First-principles data

According to DFT (PBEsol), CuPbSb (P213) has a formation energy per atom of 0.1 eV/atom. According to LAK, NaLi2Zr3Rh3Sn3 (Imm2) (remark: doubtful: it includes the strain energy of another functional's geometry) has a formation energy per atom of -0.7 eV/atom.